Computed values

crystal  symmetry  case  observed  theory  remark  result
methane  I-43m, no. 217  at a pressure of 1 GPa  -  HSE06+D3  doubtful: two programs disagree under rVV10  a 4.309 Å
A15 trivanadium silicide  -  -  a = 4.712 Å, density = 5.7 g/cm³ (A15)  r2SCAN meta-GGA  -  a 4.682 Å; D_calc 5.853 g/cc; average nearest-neighbor distance 2.410 Å; shortest Si nearest-neighbour distance 2.617 Å; longest Si bond length in the first coordination shell 2.617 Å
F6 In1 Tl1  R-3, no. 148  -  -  HSE06 hybrid DFT  -  a 5.570 Å; lattice parameter c 14.81 Å; D_calc 5.423 g/cc; average nearest-neighbor distance 2.093 Å
Ga1 Li1 Mn2 O6  R3, no. 146  non-spin-polarized  -  r2SCAN meta-GGA  -  a 4.885 Å; lattice parameter c 12.90 Å; D_calc 5.279 g/cc; average nearest-neighbor distance 1.845 Å
KNi3F10  I-42m  -  -  PBE+U  -  a 7.476 Å; lattice parameter c 10.58 Å
Co1 Ni7  Fm-3m, no. 225  -  -  DFT (PBEsol)  -  a 6.923 Å; D_calc 9.404 g/cc; average nearest-neighbor distance 2.448 Å; shortest Co nearest-neighbour distance 2.448 Å; longest Co bond length in the first coordination shell 2.448 Å
Ba6Sr5CaMg4  C2/m  -1% biaxial strain in the (010) plane  -  r2SCAN meta-GGA  -  a 8.411 Å; b 22.16 Å; lattice parameter c 8.411 Å; D_calc 2.965 g/cc; average nearest-neighbor distance 3.784 Å; shortest Mg nearest-neighbour distance 3.624 Å
V3Se4  P-1  +1.5% uniaxial strain along [001]  -  DFT (PBEsol)  -  a 3.315 Å; b 6.159 Å; lattice parameter c 6.748 Å; D_calc 6.486 g/cc; average nearest-neighbor distance 2.456 Å; shortest V nearest-neighbour distance 2.412 Å
Fe3 Mn1 Ni3 Pt1  Imm2, no. 44  -  -  DFT (PBEsol)  -  a 3.580 Å; b 3.591 Å; lattice parameter c 14.35 Å; D_calc 10.69 g/cc; average nearest-neighbor distance 2.493 Å
Si3 Sn4  R3m, no. 160  +2% biaxial strain parallel to (0001)  -  r2SCAN meta-GGA  -  a 4.386 Å; lattice parameter c 73.60 Å; D_calc 4.544 g/cc; average nearest-neighbor distance 2.610 Å; shortest Sn nearest-neighbour distance 2.603 Å; longest Sn bond length in the first coordination shell 2.836 Å
Hg3 Pb2 Se1 Te4  Immm, no. 71  -  -  r2SCAN meta-GGA  -  a 4.321 Å; b 6.403 Å; lattice parameter c 21.67 Å; D_calc 8.893 g/cc; average nearest-neighbor distance 3.014 Å
ordered Cd0.2Zn0.8O  I4/mmm, no. 139  -  -  r2SCAN meta-GGA  -  a 3.127 Å; lattice parameter c 21.68 Å; D_calc 7.110 g/cc; average nearest-neighbor distance 2.088 Å
C17H13F3O5S  P-1, no. 2  -  -  rVV10  -  a 8.229 Å; b 9.263 Å; lattice parameter c 11.06 Å; D_calc 1.628 g/cc; average nearest-neighbor distance 1.222 Å; shortest S nearest-neighbour distance 1.441 Å
SnGeSeTe  Pmmm  at 2 GPa  -  r2SCAN meta-GGA  -  a 5.940 Å; b 5.945 Å; lattice parameter c 5.946 Å; D_calc 6.293 g/cc; average nearest-neighbor distance 2.970 Å; shortest Sn nearest-neighbour distance 2.970 Å
Cd3 Mg1 Se6 Zn2  Cm, no. 8  -1% biaxial strain parallel to (001)  -  r2SCAN meta-GGA  -  a 15.45 Å; b 4.153 Å; lattice parameter c 10.13 Å; D_calc 5.122 g/cc; average nearest-neighbor distance 2.519 Å; shortest Mg nearest-neighbour distance 2.541 Å
Cs2 La2 S1 Se3  P3m1, no. 156  -  -  DFT (PBEsol)  -  a 4.386 Å; lattice parameter c 16.29 Å; D_calc 4.970 g/cc; average nearest-neighbor distance 3.114 Å